DFT results

We ran DFT (LDA) on Ba2 Se1 Sr2 Te3 (Cmmm, orthorhombic) (remark: doubtful: it includes the strain energy of another functional's geometry) and found that its mixing enthalpy with respect to Cmmm Ba₄SeTe₃ and Cmmm Sr₄SeTe₃ is 16.20 meV atom⁻¹.